1. interstitial-type O defect near the boundary of non-crystalline SiO₂ on non-crystalline InGaZnO₄, 1.8 Å into the amorphous SiO2 from interface 1, bonded to 2 Si at charge +2, bonded to 2 Si at charge -2: HSE06 (remark: one site in one model; this method missed its lab check) isotropic O-17 hyperfine coupling of the atom with the most spin (charge state -1) -53.4 MHz